Computed values

RbAgF4 (space group C2/m); AFQMC on cohesion (with the RPA's size correction); auxiliary-field QMC cohesive energy E_coh: 2.91 eV per atom; proportion of the cohesion energy arising from correlation effects: 49 %
Be2SiON2 (space group Cmc21); AFQMC on cohesion (with the RPA's size correction); auxiliary-field QMC cohesive energy E_coh: 5.98 eV per atom; proportion of the cohesion energy arising from correlation effects: 30 %